Calculated properties

| Formula | Theory | Remark | Result |
|---|---|---|---|
| TeO$_2$(101)/SnO$_2$(110) interface | r2SCAN+rVV10 | - | separation work 0.848 J m⁻²; d$_{min}$ (film–substrate) 2.03 Å; interface dipole Δ -0.962 eV |
| VIr$_3$(100)/HoAs(100) interface | r2SCAN+rVV10 | - | separation work 2.94 J m⁻²; d$_{min}$ (film–substrate) 2.54 Å; contact potential V$_c$ 1.27 eV |
| TiRu(110)/Nb$_2$B$_3$(010) interface | r2SCAN+rVV10 | - | separation work 4.31 J m⁻²; d$_{min}$ (film–substrate) 2.48 Å; contact potential V$_c$ 0.409 eV |
| RbCaF$_3$(110)/CuInO$_2$(01$\bar{1}$2) interface | r2SCAN+rVV10 | - | separation work 1.01 J m⁻²; d$_{min}$ (film–substrate) 2.15 Å; interface dipole Δ -0.479 eV |
| SrMg$_2$Bi$_2$(0001)/GaAs(111)B interface | r2SCAN+rVV10 | - | separation work 1.26 J m⁻²; d$_{min}$ (film–substrate) 2.59 Å; interface dipole Δ -1.69 eV |
| Fm-3m Ir(110) on P21/c SrNb2O6(010) | r2SCAN+rVV10 | this method failed a lab check: work of separation | separation work 1.71 J m⁻² |
| bcc W(110)/ScGe$_2$(010) interface | r2SCAN+rVV10 | - | separation work 4.62 J m⁻²; d$_{min}$ (film–substrate) 2.53 Å; contact potential V$_c$ -0.225 eV |
| InSb(110)/Y$_2$Ge$_2$O$_7$(101) interface, coincidence cell 2 | r2SCAN+rVV10 | - | separation work 0.738 J m⁻²; d$_{min}$ (film–substrate) 2.16 Å; interface dipole Δ 0.481 eV |
| TiSi$_2$(001) (Fddd)/Ta$_2$O$_5$(100) interface | r2SCAN+rVV10 | this method failed a lab check: work of separation | separation work 1.43 J m⁻² |
| CoAl(110)/Ca$_3$SiO(100) interface | r2SCAN+rVV10 | this method failed a lab check: work of separation | separation work 1.45 J m⁻² |
| Ni$_2$Si(101)/WC(10$\bar{1}$1) interface | r2SCAN+rVV10 | - | separation work 4.37 J m⁻²; d$_{min}$ (film–substrate) 1.97 Å; contact potential V$_c$ 0.661 eV |
| Zr(0001)/CaGeN$_2$(001) interface | r2SCAN+rVV10 | this method failed a lab check: work of separation | separation work 3.60 J m⁻² |
| δ-NbN(100)/MgGeAs$_2$(101) interface | r2SCAN+rVV10 | this method failed a lab check: work of separation | separation work 1.20 J m⁻² |
| Te(10$\bar{1}$0)/CuCrO$_2$(1$\bar{1}$02) interface | r2SCAN+rVV10 | - | separation work 0.572 J m⁻²; d$_{min}$ (film–substrate) 2.97 Å; interface dipole Δ -0.236 eV |
| Cc Ga2Se3(010) on Fd-3m Si(110), fit 2 | r2SCAN+rVV10 | - | separation work 1.24 J m⁻²; d$_{min}$ (film–substrate) 2.34 Å; interface dipole Δ -0.779 eV |
| TiN(001)/Si-terminated La$_2$SiO$_5$(010) (X1 oxyorthosilicate type) | r2SCAN+rVV10 | this method failed a lab check: a work of adhesion's change between two substrates | ideal work of separation (W$_{sep}$) 1.09 J m⁻²; adhesion work (no more than twice the surface energy of the metal) 1.09 J m⁻²; Young–Dupré contact angle 113 ° |